Calculated properties

Within r2SCAN+rVV10, rhombohedral CsPCl₆ (space group R3̄m, rhombohedral) is found to have a mass density of 2.80 g/cm^3. monoclinic Au₉Pt₃La (space group C2/m, monoclinic) was studied in r2SCAN, where its EFG tensor eigenvalue V_zz for La equals 4.95 ×10²¹ V/m², its EFG asymmetry (La) equals 0.43, its absolute value of the nuclear quadrupole coupling constant of lanthanum equals 24.7 MHz and its highest pure quadrupole resonance frequency of lanthanum equals 5.19 MHz. Within r2SCAN+U shifted to the HSE06 gap, Cs2NiU3O12 (space group R-3m) is found to have a static refractive index n(0) of 2.27, a high-frequency dielectric constant of 5.14, a refractive index at 589 nm of 2.52, an optical birefringence (λ → ∞) of 0.181, a birefringence at 589 nm of 0.316 and a direct absorption edge (α = 1 μm⁻¹) of 2.39 eV. Within r2SCAN, orthorhombic AuPd₂V (space group Cmcm, orthorhombic) is found to have a net magnetic moment μ of 0.0 μ_B/atom.